Calculations on a slab model of the antipolar orthorhombic Pbca Hf0.5Zr0.5O2 (211) surface (free-standing, 5 cation layers) (clean film at a biaxial strain of -1.5%, Hf planes alternating with Zr planes, indexed to a 10.0 × 5.2 × 5.1 Å bulk cell) with r²SCAN+rVV10 (remark: not checked against measurements) yield an effective coordination number in cation layer 1, counted from the surface with the higher vacuum level of 5.8, an effective coordination number in cation layer 2, counted from the surface with the higher vacuum level of 6.8, an effective coordination number in cation layer 3, counted from the surface with the higher vacuum level of 6.8, an effective coordination number in cation layer 4, counted from the surface with the higher vacuum level of 6.8 and an effective coordination number in cation layer 5, counted from the surface with the higher vacuum level of 5.8.